{"formula": "trigonal ordered Mg0.5Zn0.5Se", "sg": "P3m1", "case": "P3m1 order with 38% unlike pairs", "xc": "PET-MAD-S 1.6+D3(BJ) (machine-learned potential)", "heat of formation [eV/atom]": -1.1}